Simulation summary

| Crystal | System | Method | Remark | Result |
|---|---|---|---|---|
| organosilicate glass (SiCOH) with CH3/Si = 1 (Si$_{22}$C$_{22}$O$_{33}$H$_{66}$ model) | reaction Si-O + HCl → Si-Cl + H-O of one molecule with one Si-O bond, at one 1.64 Å bond picked for a low transition state, with the attacked Si bonded to O at 1.61, O at 1.64, O at 1.64 and C at 1.84 Å, and the leaving O to 2 Si at an angle of 127° to the bond, with the molecule beside it, before it reacts | r²SCAN+rVV10 | the glass is a bond-switching model | distance from the attacked Si to the leaving O 1.66 Å; distance from the attacked Si to the molecule's Cl 4.19 Å; distance from the molecule's Cl to the transferred H 1.31 Å; distance from the leaving O to the transferred H 1.79 Å |
| glassy Si$_{2}$N$_{2}$O | reaction Si-O + H2 → Si-H + H-O of one molecule with one Si-O bond, after reaction at a typical Si–O bond with length 1.6 Å and Si–O–Si angle 145°, attacked Si initially having 3 O and 1 N neighbors, leaving O having 2 Si | r²SCAN+rVV10 | a learned potential made the glass; the attacked bond doesn't fully break | distance from the attacked Si to the leaving O 1.86 Å; distance from the attacked Si to the molecule's attacking H 1.44 Å; distance from the molecule's attacking H to the transferred H 2.97 Å; distance from the leaving O to the transferred H 0.99 Å |
| methyl-terminated OSG (SiCOH) with Me/Si ≈ 0.67 (Si$_{27}$C$_{18}$O$_{45}$H$_{54}$ cell) | reaction Si-O + HBr → Si-Br + H-O of one molecule with one Si-O bond, at the saddle point for breaking a typical 1.61 Å bond between the Si under attack (4 O neighbors) and the leaving O (2 Si neighbors, bond angle 145°) | r²SCAN+rVV10 | the glass is a bond-switching model | distance from the attacked Si to the leaving O 2.03 Å; distance from the attacked Si to the molecule's Br 2.40 Å; distance from the molecule's Br to the transferred H 2.16 Å; distance from the leaving O to the transferred H 0.98 Å |
| densified amorphous SiO2 | reaction Si-O + H2O → Si-OH + H-O of one molecule with one Si-O bond, at one 1.62 Å bond picked as typical, with the attacked Si bonded to 4 O, and the leaving O to 2 Si at an angle of 137° to the bond, in the product | r²SCAN+rVV10 | the glass is a bond-switching model; other bonds change too; the attacked bond doesn't fully break | distance from the attacked Si to the leaving O 1.94 Å; distance from the attacked Si to the molecule's O 1.72 Å; distance from the molecule's O to the transferred H 3.12 Å; distance from the leaving O to the transferred H 0.97 Å |
| glassy HfSiO$_{4}$ | reaction Si-O + H2 → Si-H + H-O of one molecule with one Si-O bond, initial state with the molecule next to one representative site: d(Si–O) = 1.62 Å, ∠Si–O–Si = 133°, attacked Si neighbors 4 O, leaving O neighbors 2 Si | r²SCAN+rVV10 | a learned potential made the glass | distance from the attacked Si to the leaving O 1.62 Å; distance from the attacked Si to the molecule's attacking H 3.35 Å; distance from the molecule's attacking H to the transferred H 0.74 Å; distance from the leaving O to the transferred H 3.07 Å |
| hydrogen-free a-SiOC containing 9 at.% carbon (Si$_{42}$C$_{10}$O$_{64}$ cell) | reaction Si-O + H2O → Si-OH + H-O of one molecule with one Si-O bond, before reaction, with the molecule sitting by one 1.63 Å bond taken as typical, where the attacked silicon bonds to 3 O and 1 C and the departing oxygen bridges 2 Si at 139° | r²SCAN+rVV10 | the glass is a bond-switching model; other bonds change too | distance from the attacked Si to the leaving O 1.66 Å; distance from the attacked Si to the molecule's O 3.64 Å; distance from the molecule's O to the transferred H 0.98 Å; distance from the leaving O to the transferred H 1.74 Å |
| Si$_{36}$F$_{8}$O$_{68}$ model of FSG (SiOF) containing 7 atom % F | reaction Si-O + NH3 → Si-NH2 + H-O of one molecule with one Si-O bond, at one 1.63 Å bond picked for a low transition state and for a low product, with the attacked Si bonded to 4 O, and the leaving O to 2 Si at an angle of 123° to the bond, in the product | r²SCAN+rVV10 | the glass is a bond-switching model | distance from the attacked Si to the leaving O 3.21 Å; distance from the attacked Si to the molecule's N 1.72 Å; distance from the molecule's N to the transferred H 1.70 Å; distance from the leaving O to the transferred H 1.00 Å |
| amorphous SiOₓ with x = 1.5 (modelled as Si44O66) | reaction Si-O + H2O → Si-OH + H-O of one molecule with one Si-O bond, at one 1.64 Å bond picked for a low transition state, with the attacked Si bonded to 3 O and 1 Si, and the leaving O to 2 Si at an angle of 141° to the bond, with the molecule beside it, before it reacts | r²SCAN+rVV10 | the glass is a bond-switching model | distance from the attacked Si to the leaving O 1.64 Å; distance from the attacked Si to the molecule's O 3.99 Å; distance from the molecule's O to the transferred H 0.97 Å; distance from the leaving O to the transferred H 3.49 Å |
| H-containing amorphous SiOCN (11 at.% H, simulated as Si$_{40}$O$_{40}$N$_{18}$C$_{10}$H$_{14}$) | reaction Si-O + H2 → Si-H + H-O of one molecule with one Si-O bond, after reaction at a typical Si–O bond with length 1.62 Å and Si–O–Si angle 120°, attacked Si initially having 3 O and 1 N neighbors, leaving O having 2 Si | r²SCAN+rVV10 | the glass is a bond-switching model; the attacked bond doesn't fully break | distance from the attacked Si to the leaving O 2.04 Å; distance from the attacked Si to the molecule's attacking H 1.44 Å; distance from the molecule's attacking H to the transferred H 3.96 Å; distance from the leaving O to the transferred H 0.98 Å |
| phosphosilicate glass (P/Si molar ratio 0.125, simulated as Si$_{32}$P$_{4}$O$_{74}$) | reaction Si-O + HBr → Si-Br + H-O of one molecule with one Si-O bond, at one 1.63 Å bond picked for a low product, with the attacked Si bonded to 4 O, and the leaving O to 2 Si at an angle of 137° to the bond, in the product | r²SCAN+rVV10 | the glass is a bond-switching model | distance from the attacked Si to the leaving O 3.27 Å; distance from the attacked Si to the molecule's Br 2.19 Å; distance from the molecule's Br to the transferred H 5.15 Å; distance from the leaving O to the transferred H 0.97 Å |
| glassy Al$_{2}$SiO$_{5}$ | reaction Si-O + NH3 → Si-NH2 + H-O of one molecule with one Si-O bond, at one 1.6 Å bond picked for a low product, with the attacked Si bonded to 4 O, and the leaving O to 1 Si and 1 Al at an angle of 156° to the bond, at the transition state | r²SCAN+rVV10 | a learned potential made the glass; other bonds change too; the highest of 3 saddles; a higher saddle may lie on the way | distance from the attacked Si to the leaving O 1.89 Å; distance from the attacked Si to the molecule's N 1.93 Å; distance from the molecule's N to the transferred H 1.05 Å; distance from the leaving O to the transferred H 2.41 Å |
| amorphous SiO$_{2}$ (OH/Si = 1/6, modeled as Si$_{36}$O$_{75}$H$_{6}$) | reaction Si-OH + NH3 → Si-NH2 + H2O of one molecule with one Si-OH bond, at one 1.61 Å bond picked for a low transition state, with the attacked Si bonded to 4 O, and the leaving O to 1 H and 1 Si at an angle of 125° to the bond, at the transition state | r²SCAN+rVV10 | the glass is a bond-switching model | distance from the attacked Si to the leaving O 2.29 Å; distance from the attacked Si to the molecule's N 1.84 Å; distance from the molecule's N to the transferred H 1.03 Å; distance from the leaving O to the transferred H 1.94 Å |
| borophosphosilicate glass with a 3:2:14 molar ratio of boron to phosphorus to silicon (model composition Si$_{28}$B$_{6}$P$_{4}$O$_{75}$) | reaction Si-O + H2 → Si-H + H-O of one molecule with one Si-O bond, initial state with the molecule next to one representative site: d(Si–O) = 1.61 Å, ∠Si–O–Si = 137°, attacked Si neighbors 4 O, leaving O neighbors 2 Si | r²SCAN+rVV10 | the glass is a bond-switching model | distance from the attacked Si to the leaving O 1.61 Å; distance from the attacked Si to the molecule's attacking H 2.92 Å; distance from the molecule's attacking H to the transferred H 0.74 Å; distance from the leaving O to the transferred H 2.63 Å |
| organosilicate glass (SiCOH) with one methyl group to three Si (modelled as Si30C10O55H30) | reaction Si-O + H2 → Si-H + H-O of one molecule with one Si-O bond, at one 1.6 Å bond picked as typical, with the attacked Si bonded to 4 O, and the leaving O to 2 Si at an angle of 164° to the bond, in the product | r²SCAN+rVV10 | the glass is a bond-switching model | distance from the attacked Si to the leaving O 3.11 Å; distance from the attacked Si to the molecule's attacking H 1.45 Å; distance from the molecule's attacking H to the transferred H 2.87 Å; distance from the leaving O to the transferred H 0.97 Å |
| glassy Zn$_{2}$SiO$_{4}$ | reaction Si-O + H2O → Si-OH + H-O of one molecule with one Si-O bond, at one 1.62 Å bond picked for a low transition state, with the attacked Si bonded to 4 O, and the leaving O to 1 Si and 2 Zn at angles of 95° and 142° to the bond, in the product | r²SCAN+rVV10 | a learned potential made the glass; other bonds change too; the attacked bond doesn't fully break | distance from the attacked Si to the leaving O 1.72 Å; distance from the attacked Si to the molecule's O 1.82 Å; distance from the molecule's O to the transferred H 2.33 Å; distance from the leaving O to the transferred H 0.97 Å |
| OSG network (SiCOH) of composition Si$_{32}$C$_{16}$O$_{48}$H$_{32}$ whose bridging units are 25% CH$_{2}$ | reaction Si-O + H2O → Si-OH + H-O of one molecule with one Si-O bond, reactant complex, for one Si–O bond (1.63 Å, Si–O–Si angle 138°) chosen for a low-lying TS, with 3 O and 1 C around the attacked Si and 2 Si around the leaving O | r²SCAN+rVV10 | the glass is a bond-switching model | distance from the attacked Si to the leaving O 1.64 Å; distance from the attacked Si to the molecule's O 4.11 Å; distance from the molecule's O to the transferred H 0.97 Å; distance from the leaving O to the transferred H 2.22 Å |